MACE-MPA-0 (machine-learned potential) gives the (001) surface plane of molybdenum cobalt boride MoCo2B4 (#71) (12.4 Å slab) a γ_surf of 2.5 J m-2.